DFT results

With DFT-PBEsol, we obtain for SnNi$_3$Pt$_4$ (I4/mmm, tetragonal) ((110)-layered antiferromagnetic order) a density of states within about 0.4 eV of the Fermi energy of 1.323 states/eV per atom, a maximum local spin moment of 0.390 μB and a ΔE relative to the ferromagnetic (FM) start of 16.36 meV per Ni atom.